First-principles data

Task: estimate the LDA result for triclinic MoCu3O6 (P1) (compare: mixture).
Answer: calculated Kohn–Sham gap in the local-density approximation (LDA) 0.00 eV